Q: What does DFT-PBE give for Sn2SiC (Cm)?
A: The volume per atom is 20.6 Å³ per atom.